amorphous SiO₂ with a surface OH density of 4.1 nm⁻², band of the wag of CH2 bonded to two C (mixed with the wag of CH2 bonded to C and N; 2 modes per cell) at the reacting site after the step O-H* + SiMe3(NC4H8) → O-SiMe2(NC4H8)* + CH4, 1.5 nm² cell | r2SCAN+rVV10 (remark: such values missed their lab check in r2SCAN+rVV10; one small patch, and a learned potential made the glass; the product may have lower forms) | harmonic vibrational frequency (intensity-weighted average) 1329 cm-1